We ran r2SCAN on Hf1 N2 V1 (space group No. 187) and found that its ΔEf is -1.4 eV/atom.
We ran PBEsol on a sheet of W2Mo2TeSe7 and found that its average distance from each atom to its closest neighbor is 2.544 Å, its thickness excluding van der Waals radii is 3.750 Å, its unit cell dimension a is 6.509 Å, its cell length b is 11.92 Å, its avg. distance from Te to its 3 NNs is 2.770 Å and its avg. distance from Se to its 3 NNs is 2.553 Å.